Computed values

[PBEsol+DMFT at 600 K with a fixed double counting, paramagnetic] CrB4 (space group Im-3m): PM-state E_gap (DMFT) = 0.0 eV, m*/m_DFT from DMFT = 1.09, DMFT Sommerfeld coefficient per mole of formula units = 1.2 mJ/(mol K²), DMFT local moment μ_loc (instantaneous) = 1.698 μ_B, DMFT persistent local moment = 0.07 μ_B
[r²SCAN+DMFT at 600 K with a fixed double counting, paramagnetic] ZrMn6GaSn5 (space group P-6m2, no. 187): PM-state E_gap (DMFT) = 0.0 eV, maximum root-mean-square z component of the instantaneous local moment in DMFT = 3.14 μ_B, DMFT persistent local moment = 2.73 μ_B
[PBEsol+DMFT at 600 K with a fixed double counting, paramagnetic] ScCo4Ge6 (space group I-42m, no. 121): PM-state E_gap (DMFT) = 0.0 eV, m*/m_DFT from DMFT = 1.20, DMFT Sommerfeld coefficient per mole of formula units = 13.8 mJ/(mol K²), maximum root-mean-square z component of the instantaneous local moment in DMFT = 1.35 μ_B, maximum persistent local magnetic moment along one axis in the paramagnetic state (DMFT) = 0.10 μ_B
[PBEsol+DMFT at 600 K with a fixed double counting, paramagnetic] Fe2Co3Si (space group Cmmm): PM-state E_gap (DMFT) = 0.0 eV, maximum root-mean-square z component of the instantaneous local moment in DMFT = 2.69 μ_B, maximum persistent local magnetic moment along one axis in the paramagnetic state (DMFT) = 2.45 μ_B
[r²SCAN+DMFT at 600 K, paramagnetic] SrPd2Ge2 (space group I4/mmm, no. 139), double counting: following, bands: r2scan, kelvin: 600: PM-state E_gap (DMFT) = 0.0 eV, m*/m_DFT from DMFT = 1.01, maximum persistent local magnetic moment along one axis in the paramagnetic state (DMFT) = 0.01 μ_B, maximum root-mean-square z component of the instantaneous local moment in DMFT = 0.621 μ_B [lab value: SrPd2Ge2 (ThCr2Si2 type, I4/mmm): band gap 0 eV (a metal, no gap)]
[r²SCAN+DMFT at 600 K with a fixed double counting, paramagnetic] CoNi4Be (space group P4/mmm): PM-state E_gap (DMFT) = 0.0 eV, maximum root-mean-square z component of the instantaneous local moment in DMFT = 1.61 μ_B, maximum persistent local magnetic moment along one axis in the paramagnetic state (DMFT) = 0.91 μ_B
[PBEsol+DMFT at 600 K with U = 6.7 eV, J = 0.91 eV and a fixed double counting, paramagnetic] Mn5B3 (space group I4/mcm), u: 6.7, j: 0.91, double counting: fixed, bands: pbesol, kelvin: 600: PM-state E_gap (DMFT) = 0.0 eV, maximum persistent local magnetic moment along one axis in the paramagnetic state (DMFT) = 1.77 μ_B, maximum root-mean-square z component of the instantaneous local moment in DMFT = 2.59 μ_B
[r²SCAN+DMFT at 600 K with a fixed double counting, paramagnetic] Co5Al4Ge (space group P4/mmm, no. 123): PM-state E_gap (DMFT) = 0.0 eV, m*/m_DFT from DMFT = 1.46, DMFT Sommerfeld coefficient per mole of formula units = 19.3 mJ/(mol K²), DMFT local moment μ_loc (instantaneous) = 1.319 μ_B, DMFT persistent local moment = 0.24 μ_B
[PBEsol+DMFT at 600 K with a fixed double counting, paramagnetic] Mn3FeAl4 (space group P4/mmm, no. 123): PM-state E_gap (DMFT) = 0.0 eV, maximum root-mean-square z component of the instantaneous local moment in DMFT = 2.97 μ_B, maximum persistent local magnetic moment along one axis in the paramagnetic state (DMFT) = 2.57 μ_B
[r²SCAN+DMFT at 600 K with a fixed double counting, paramagnetic] Fe3Co4Si (space group I4/mmm, no. 139): PM-state E_gap (DMFT) = 0.0 eV, DMFT local moment μ_loc (instantaneous) = 2.7 μ_B, DMFT persistent local moment = 2.45 μ_B
[PBEsol+DMFT at 600 K with no U on the anions, paramagnetic] BaFeF4 (space group Cmc21, no. 36), double counting: following, bands: pbesol, kelvin: 600: PM-state E_gap (DMFT) = 2.8 eV, maximum persistent local magnetic moment along one axis in the paramagnetic state (DMFT) = 3.85 μ_B, maximum root-mean-square z component of the instantaneous local moment in DMFT = 3.87 μ_B
[r²SCAN+DMFT at 600 K with a fixed double counting, paramagnetic] Fe2MnAl (space group I4/mmm, no. 139): PM-state E_gap (DMFT) = 0.0 eV, maximum root-mean-square z component of the instantaneous local moment in DMFT = 2.84 μ_B, DMFT persistent local moment = 2.32 μ_B